Computed values

With r2SCAN+rVV10, we obtain for the reaction Si-O + HF → Si-F + H-O of one molecule with one Si-O bond in non-crystalline SiOₓ of composition x = 1.5 (Si44O66 cell) (for cleavage of one representative 1.63 Å bond between the attacked Si, bound to 3 O and 1 Si, and the leaving O, bridging 2 Si at 146°) (remark: the glass is a bond-switching model) a zero-point energy correction to the pre-reaction complex energy (relative to the free gas and the empty glass) of 0.07 eV, a ZPE of the transition state minus that of the free gas and the empty glass of 0.04 eV and a ZPE correction to ΔE_rxn (relative to the separated gas molecule and glass) of 0.10 eV.

Calculations on the reaction Si-N + NH3 → Si-NH2 + H-N of one molecule with one Si-N bond in a-SiN:H with 20 at.% H (Si44N62H26 model) (one representative bond, d(Si–N) = 1.75 Å, forming ∠Si–N–Si = 116° and 125°, attacked Si bound to 4 N, leaving N to 3 Si) with r2SCAN+rVV10 (remark: the glass is a bond-switching model) yield a zero-point energy correction to the pre-reaction complex energy (relative to the free gas and the empty glass) of 0.11 eV.

With r2SCAN+rVV10, we obtain for the reaction Si-H + HCl → Si-Cl + H2 of one molecule with one Si-H bond in hydrogenated amorphous silicon carbonitride (a-SiCN:H, 39 at.% H, Si36N22C28H54 cell) (at one 1.5 Å bond picked for a low product, with the attacked Si bonded to 1 H, 1 N and 2 C, and the leaving H to 1 Si) (remark: the glass is a bond-switching model) a zero-point energy correction to the pre-reaction complex energy (relative to the free gas and the empty glass) of 0.03 eV, a ZPE of the transition state minus that of the free gas and the empty glass of 0.01 eV and a ΔZPE of reaction (free gas + empty glass → reacted glass + gas-phase by-product) of -0.10 eV.

Calculations on the reaction Si-N + H2O → Si-OH + H-N of one molecule with one Si-N bond in a-Si2N2O (one representative bond, d(Si–N) = 1.75 Å, forming ∠Si–N–Si = 90° and 151°, attacked Si bound to 4 N, leaving N to 3 Si) with r2SCAN+rVV10 (remark: a learned potential made the glass; other bonds change too) yield a zero-point energy correction to the pre-reaction complex energy (relative to the free gas and the empty glass) of 0.15 eV.